{"compound": "scheelite-type MoPbO₄", "method": "r2SCAN", "formation energy per atom [eV/atom]": -2.0, "observed": "formation enthalpy = -1051.9 kJ/mol (wulfenite, 298.15 K)"}
{"compound": "potassium magnesium arsenide (KMgAs)", "space_group": "P4/nmm", "method": "r2SCAN", "lattice thermal conductivity along the most conductive direction at 300 K (BTE, r2SCAN) [W/mK]": 5.76, "phonon mean free path at 50% cumulative lattice thermal conductivity at 300 K (BTE, r2SCAN) [nm]": 22.1, "isotropic average of the lattice thermal conductivity tensor at 300 K without isotopic disorder (phonon Boltzmann equation, r2SCAN meta-GGA) [W/mK]": 4.54, "four-phonon scattering rate of heat-carrying phonons normalized to their total rate at 300 K (Boltzmann equation, r2SCAN functional) [%]": 12, "lattice thermal conductivity along the a axis at 300 K from the Boltzmann transport equation with r2SCAN [W/mK]": 5.76, "lattice thermal conductivity along the b axis at 300 K (BTE, r2SCAN) [W/mK]": 5.76}
{"compound": "intermetallic Re₃Ni", "space_group": "P6₃/mmc", "method": "r2SCAN", "intrinsic (phonon-limited) resistivity along the easy transport direction at 300 K [μΩ-cm]": 8.12}
{"compound": "MgLi₂SiS₄", "space_group": "Pmn2₁", "method": "strained cells' levels (r2SCAN, without spin-orbit coupling)", "valence-band deformation potential [eV]": 2.9}
{"compound": "Na2CO3", "space_group": "P63/mmc", "method": "HSE06", "net spin moment [μB per atom]": 0.0}
{"compound": "scheelite-type MoBaO₄", "method": "r2SCAN", "electron effective mass for density of states calculations [m_e]": 4.61, "m*_e along the lightest axis [m_e]": 2.29, "maximum directional electron effective mass [m_e]": 22.84, "vertical energy gap from the conduction band edge to the next band up [eV]": 0.16, "hole density-of-states effective mass [m_e]": 9.27, "smallest principal effective mass of holes [m_e]": 3.54}
{"compound": "Ni3Sn-type La3Al", "space_group": "P63/mmc", "method": "r2SCAN", "crystallographic density D_x [g/cc]": 5.95, "decomposition energy ΔE_d (compound minus competing phases) [meV/atom]": -26, "cohesive energy per atom [eV/atom]": 4.11, "N(E_F) [per eV per atom]": 1.15, "observed": "density = 5.971 g/cm³ (hexagonal, X-ray density)"}
{"compound": "yttrium palladium antimonide (YPdSb)", "space_group": "F4̄3m", "method": "HSE06+D3", "calculated bandgap energy [eV]": 0.5}
{"compound": "cesium lithium lutetium bromide (Cs₂LiLuBr₆)", "space_group": "Fm3̄m", "method": "r2SCAN+rVV10", "volume [Å^3/atom]": 32}
{"compound": "cerium cobalt silicide (CeCoSi₂)", "space_group": "Cmcm", "method": "PBEsol, at 300 K with vibrations", "V(300 K) from PBEsol including phonons [Å^3/atom]": 16.40}
{"compound": "potassium cobalt fluoride (K₃CoF₆)", "space_group": "Fm3̄m", "method": "HSE06", "calculated E_g^dir [eV]": 5.53}
{"compound": "barium bismuth iodide (Ba₂BiI)", "space_group": "R3̄m", "method": "r2SCAN+rVV10", "min. optical phonon freq. (Γ point) [cm-1]": 57, "highest optical phonon frequency for q → 0 including the nonanalytic term [cm-1]": 119}